Simulation summary

At the r2SCAN level, MnCuGa in P63/mmc shows a net spin moment of 0.00 μB/atom.

According to r2SCAN+rVV10, Sc4BiTe3 in Cmmm, no. 65 has a net spin moment of 0.00 μB/atom.

At the r2SCAN level, SnZrMg2 in P4/nmm, no. 129 shows a net spin moment of 0.00 μB/atom.

According to r2SCAN, CrFe2As6 in P2/m has a net spin moment of 0.00 μB/atom.